Simulation summary

Task: estimate the r²SCAN result for amorphous SiO2/predominantly crystalline HfO2 with an oxide layer of 75% tin and 25% carbon (remark: a learned potential made the glass; the threshold shift missed its lab check).
Answer: V_t shift -0.004 V